amorphous Si3N4 with surface densities of 4.3 NH2 and 4.3 NH per nm², reaction N-H* + RuCpEt(CO)2 → N-RuEt(CO)2* + CpH (RuCpEt(CO)2 = dicarbonyl(cyclopentadienyl)(ethyl)ruthenium), lateral cell area: 1.16 nm² by r2SCAN+rVV10 (remark: one patch of a glass that a learned potential made; the slab has a lower form) -> Bader charge of the reacting N atom at the transition state -2.02 e, Bader charge of the reacting H atom at the transition state 0.32 e, Bader charge of the reacting Ru atom at the transition state 1.00 e
N-adatom 2×2 surface of GaN(0001), covered with H, reaction H(g) + H* → H2(g) (abstraction by a radical) at a surface N adatom, 1.05 nm² slab cell by r2SCAN+rVV10 -> Bader charge of the reacting N atom at the transition state -1.18 e